Formula, Symmetry, Method, Calculated band gap Eg [eV]
AlAu₂Ti, Fm3̄m, DFT (r2SCAN), 0.0